First-principles data

formula & system & method & result \\
\hline
gaseous NbF5 & name: niobium pentafluoride & ωB97X-D3(BJ) & distance from the Nb centre to the nearest ligand F atom 1.834 Å; largest Nb–F separation between centre and ligand 1.867 Å; smallest angle between two Nb–F bonds at the same Nb atom 90 °; largest fluorine–niobium–fluorine bond angle 180 ° \\
gaseous NbF5(py) & py: pyridine & PBE0-D3(BJ) & minimum Nb-F distance from the central atom to a ligand 1.845 Å; upper end of the range of central Nb to ligand F distances 1.872 Å; interatomic distance between the central niobium atom and the nitrogen atom of the ligand 2.320 Å; IAO partial charge of the central Nb atom 2.15 e; QTAIM charge on the central Nb 3.13 e \\
gaseous NbF5⁻ & doublet, anion of: niobium pentafluoride & ωB97X-D3(BJ) & distance from the Nb centre to the nearest ligand F atom 1.892 Å; largest Nb–F separation between centre and ligand 1.984 Å; smallest angle between two Nb–F bonds at the same Nb atom 89 °; largest fluorine–niobium–fluorine bond angle 178 ° \\
gaseous NbF5(PH3)⁻ & doublet, anion of: pentafluoro(phosphine)niobium & ωB97X-D3(BJ) & distance from the Nb centre to the nearest ligand F atom 1.917 Å; largest Nb–F separation between centre and ligand 1.992 Å; Nb–P interatomic distance 2.685 Å; smallest angle between two Nb–F bonds at the same Nb atom 90 °; largest fluorine–niobium–fluorine bond angle 179 °; minimum bond angle θ(F–Nb–P) 75 ° \\
gaseous NbF4(NHMe) & name: tetrafluoro(methylamido)niobium & ωB97X-D3(BJ) & distance from the Nb centre to the nearest ligand F atom 1.861 Å; largest Nb–F separation between centre and ligand 1.878 Å; Nb–N interatomic distance 1.928 Å; smallest angle between two Nb–F bonds at the same Nb atom 91 °; largest fluorine–niobium–fluorine bond angle 174 °; minimum bond angle θ(F–Nb–N) 86 ° \\
gaseous NbF5(thf) & thf: tetrahydrofuran & PBE0-D3(BJ) & minimum Nb-F distance from the central atom to a ligand 1.837 Å; upper end of the range of central Nb to ligand F distances 1.873 Å; interatomic distance between the central niobium atom and the oxygen atom of the ligand 2.213 Å; IAO partial charge of the central Nb atom 2.16 e; QTAIM charge on the central Nb 3.15 e \\
gaseous NbF5(AsH3) & name: (arsine)pentafluoroniobium & ωB97X-D3(BJ) & distance from the Nb centre to the nearest ligand F atom 1.839 Å; largest Nb–F separation between centre and ligand 1.873 Å; Nb–As interatomic distance 2.830 Å; minimum bond angle θ(As–Nb–F) 79 °; max. bond angle As-Nb-F 179 °; smallest angle between two Nb–F bonds at the same Nb atom 88 ° \\